non-crystalline Zn<sub>0.5</sub>Ge<sub>0.25</sub>W<sub>0.2</sub>Al<sub>0.05</sub>O<sub>1.675</sub> by r2SCAN+rVV10 (remark: a learned potential made the glass) => minimum thermal conductivity at 300 K (Cahill-Pohl model) 0.77 W/m-K, κ<sub>min</sub> (Cahill-Pohl, high-T limit) 0.83 W/m-K, longitudinal acoustic (LA) sound velocity v<sub>LA</sub> 4.06 km s⁻¹, shear sound velocity 2.17 km s⁻¹
non-crystalline Hf<sub>0.33</sub>La<sub>0.26</sub>Al<sub>0.24</sub>Y<sub>0.17</sub>O<sub>1.665</sub> by r2SCAN+rVV10 (remark: a learned potential made the glass) => minimum thermal conductivity at 300 K (Cahill-Pohl model) 0.90 W/m-K, κ<sub>min</sub> (Cahill-Pohl, high-T limit) 1.0 W/m-K, longitudinal acoustic (LA) sound velocity v<sub>LA</sub> 5.07 km s⁻¹, shear sound velocity 2.60 km s⁻¹